Simulation summary

Crystal & Symmetry & Theory & Result \\
\hline
ordered Cs$_{0.5}$Rb$_{0.5}$GeF$_3$ & Pm & HSE & lowest optical phonon at the zone centre (negative if imaginary) 36.72 cm⁻¹ \\
ordered In$_{0.5}$Al$_{0.5}$O & Pna2$_1$ & GGA-PBEsol & electron effective mass 1.03 m_e \\
Ba1 Ge1 Pd2 & R$\bar{3}$m & r²SCAN & density 7.476 g/cm³; mean distance to the nearest neighbour 2.764 Å; lattice constant a 4.406 Å; lattice constant c 16.76 Å; mean distance from the Ge site to its 6 nearest neighbours 2.591 Å \\
H2 Hf2 Pt1 & I4/mmm & SevenNet-0 (machine-learned potential) & volume 13.1 Å³/atom \\